DFT results

HfO2 (Pbcn, SG 60) with aluminum at 12.5% of cation sites, charge neutrality being kept by oxygen vacancies at 3.12% of oxygen sites, 0% biaxial strain relative to the polar phase's (001) plane, lowest-energy orientation for this phase, one Hf28Al4O62 SQS cell by r²SCAN+rVV10 => mean Bader charge of Al 2.59 e, mean Bader charge of Hf 2.73 e, mean Bader charge of O -1.40 e
4H-SiC in P6_3mc, Ag_{i}, 4H polytype, charge 0, spin 1/2, about Cs symmetry, nucleus: Si with 4 C at 1.87 to 1.90 Å and 1 Si at 2.55 Å, 2.55 Å from the atom with the most spin, mean of 2 alike by r²SCAN on HSE06 geometries (remark: this charge is never the stable one; the isotropic part lacks core polarization) => isotropic ²⁹Si hyperfine coupling a -26.9 MHz, axial ²⁹Si hyperfine coupling b (A∥ = a + 2b) -0.23 MHz